DFT results

1. RuRhSb₂ (P2₁/c, No. 14), element: Sb: PBEsol, harmonic DFT-PBEsol per-axis ⟨u²⟩^(1/2) of Sb at T = 298 K 0.064 Å